DFT (PBEsol) predicts that BaPbW2O8 (I-4) has a volume of 16 Å³ per atom. r2SCAN meta-GGA predicts that BaSrO2 (P4/mmm) has a volume of 20 Å³ per atom. MACE-MPA-0 (machine-learned potential) predicts that LiHNb2O6 (R3) (at 6 GPa) has a volume of 10 Å³ per atom. AM05 predicts that MnCo2Ge (Fm-3m) has a volume of 11 Å³ per atom.